Crystal & Symmetry & Case & Functional & Remark & Result \\
\hline
TaV$_{2}$Nb$_{2}$Si$_{10}$ & I4/mmm & external pressure of 5 GPa & PBEsol & - & D(E) averaged from about 0.4 eV below to about 0.4 eV above E$_{F}$ 0.366 states/eV per atom \\
MnRu$_{2}$Ga & R-3m & under biaxial strain of +1.5% in the (10-10) plane, other dimensions fixed & HSE06 & - & D(E) averaged from about 0.4 eV below to about 0.4 eV above E$_{F}$ 0.533 states/eV per atom; maximum spin magnetic moment on a single atom 3.792 Bohr magnetons; energy difference ΔE with respect to the unstrained lattice 9.080 meV atom⁻¹; avg. in-plane stress (+ = tension) 6.879 GPa \\
Pt$_{2}$NiCu$_{9}$ & Cmmm & (001) plane strained biaxially by +1.5% & WC & - & D(E) averaged from about 0.4 eV below to about 0.4 eV above E$_{F}$ 0.582 states/eV per atom \\
TaNbB4 & P6/mmm & - & r²SCAN & doubtful & D(E) averaged from about 0.4 eV below to about 0.4 eV above E$_{F}$ 0.305 states/eV per atom \\
In$_{3}$Al$_{2}$GaN$_{5}$Sb & Cm & using the In$_{3}$Al$_{2}$GaN$_{5}$As cell parameters & r²SCAN & doubtful & D(E) averaged from about 0.4 eV below to about 0.4 eV above E$_{F}$ 0.174 states/eV per atom \\
Sc$_{6}$Ni$_{2}$Ru$_{3}$ & Immm & - & PBEsol & - & D(E) averaged from about 0.4 eV below to about 0.4 eV above E$_{F}$ 0.538 states/eV per atom; G$_{Hill}$ 47.02 GPa; isotropic Young's modulus in the Voigt–Reuss–Hill (VRH) scheme 125.1 GPa; Poisson's ratio ν$_{H}$ in the Hill approximation 0.330; v$_{L}$ (polycrystal) 5.474 km/s; isotropic aggregate V$_{S}$ 2.758 km/s \\
Ti8Mn3Ag & P4/mmm & - & LDA & - & D(E) averaged from about 0.4 eV below to about 0.4 eV above E$_{F}$ 1.233 states/eV per atom \\
Ta$_{3}$MoN$_{2}$ & P-3m1 & P-3m1 configuration, 12% heteroatomic pairs & r²SCAN & - & D(E) averaged from about 0.4 eV below to about 0.4 eV above E$_{F}$ 0.510 states/eV per atom; ΔE relative to the P3m1 configuration 1.747 meV atom⁻¹ \\
spinel MgTi$_{2}$O$_{4}$ & - & -2.4% [111] uniaxial strain & PBEsol & - & D(E) averaged from about 0.4 eV below to about 0.4 eV above E$_{F}$ 0.571 states/eV per atom; energy difference ΔE with respect to the unstrained lattice 3.625 meV atom⁻¹; axial stress under uniaxial loading (tensile positive) -4.333 GPa \\
Ta$_{3}$As$_{2}$ & P4/m & - & BEEF-vdW & - & D(E) averaged from about 0.4 eV below to about 0.4 eV above E$_{F}$ 0.525 states/eV per atom \\
MnRh$_{2}$Ga$_{4}$ & P4/mmm & - & HSE06 & - & D(E) averaged from about 0.4 eV below to about 0.4 eV above E$_{F}$ 0.343 states/eV per atom; maximum spin magnetic moment on a single atom 4.018 Bohr magnetons \\
Sn$_{2}$Ta$_{2}$SSe$_{7}$ & P3m1 & under biaxial strain of +1.6% in the (0001) plane, other dimensions fixed & HSE06+D3(BJ) & - & D(E) averaged from about 0.4 eV below to about 0.4 eV above E$_{F}$ 0.279 states/eV per atom \\
MnPdSb$_{4}$ & P2/m & 90° spiral magnetic order & PBEsol & - & D(E) averaged from about 0.4 eV below to about 0.4 eV above E$_{F}$ 0.481 states/eV per atom; maximum spin magnetic moment on a single atom 1.561 Bohr magnetons \\
Hf$_{2}$TiPd$_{2}$Ni$_{2}$Sb$_{4}$ & Pm & external pressure of 4 GPa & r²SCAN & - & D(E) averaged from about 0.4 eV below to about 0.4 eV above E$_{F}$ 0.356 states/eV per atom \\
Ta$_{8}$Ru$_{3}$Zn & P4/mmm & - & LDA & - & D(E) averaged from about 0.4 eV below to about 0.4 eV above E$_{F}$ 0.749 states/eV per atom \\
Zr$_{4}$Ir$_{7}$Ge$_{6}$ & Im-3m & - & WC & - & D(E) averaged from about 0.4 eV below to about 0.4 eV above E$_{F}$ 0.309 states/eV per atom \\